Ba3Ca4Au4 [Immm] by r²SCAN => elastic constant C11 42.4 GPa, elastic constant C12 24.1 GPa, elastic constant C13 27.5 GPa, elastic constant C22 43.3 GPa, elastic constant C23 24.5 GPa, elastic constant C33 40.3 GPa
tetragonal GaNbIr2 [I4/mmm] by r²SCAN => elastic constant C11 335 GPa, elastic constant C12 254 GPa, elastic constant C13 194 GPa, elastic constant C33 440 GPa, elastic constant C44 77.2 GPa, elastic constant C66 191 GPa
orthorhombic CrBa2O4 [Pnma] by r2SCAN+U (remark: elastically unstable) => elastic constant C44 -9.2 GPa, elastic constant C55 33.6 GPa, elastic constant C66 33.7 GPa
CsLaP4O12 [P21] by r²SCAN => elastic constant C11 88.4 GPa, elastic constant C12 32.1 GPa, elastic constant C13 25.3 GPa, elastic constant C22 79.3 GPa, elastic constant C23 30.6 GPa, elastic constant C33 70.3 GPa